Simulation summary

formula, case, functional, remark, "E_B(C 1s) (adsorbate-free surface E_vac = 0, calibrated to one experimental line) [eV]"
"dehydrated amorphous SiO2 with strained, exposed Si sites and 1.4 free OH/nm²", "C atom (bonded to 2 H, O and C) of intact adsorbed EtOH, coverage 0.69 per nm²", HSE06 ΔSCF on r2SCAN+rVV10 geometries, "its lab check passed, but had no case like this; one small patch, and a learned potential made the glass; the surface is metastable, as it has a lower form", 293.69
clean α-Al2O3(0001) slab, "C atom (in C5H7O2; bonded to O and 2 C; one of 2 alike) of reacted acetylacetone (enol) (split into C5H7O2 (on Al) and H (on O)), coverage 0.73 per nm²", PBEsol ΔSCF on r2SCAN+rVV10 geometries, "other products may be lower; less sure, as electrons probably drifted into a level that the hole pulls down", 292.42